First-principles data

r²SCAN run on Nb6GaSn in Pm-3 (remark: doubtful: the cell and its end members may not have kept one structure) finished: ΔE_mix vs. Pm-3n Nb3Sn and Pm-3n Nb3Ga = 16.56 meV atom⁻¹